monoclinic zirconium dioxide, native oxygen interstitial next to a chlorine substitutional on oxygen (O_{i}–Cl_{O}), charge -2, spin 1/2, on the O site with 3 Zr at a mean 2.09 Å, about C1 symmetry, nucleus: Zr with 7 O at 2.05 to 2.21 Å, 3.38 Å from the atom with the most spin; PBEsol on HSE06 geometries (remark: hardly checked against measurements for such a metal; much of the isotropic part may be the PAW potential's error; the isotropic part is numerically unsure by about 3 MHz; the orbital term is left out, and may be large; the isotropic part lacks core polarization); a_iso(⁹¹Zr): -5.14 MHz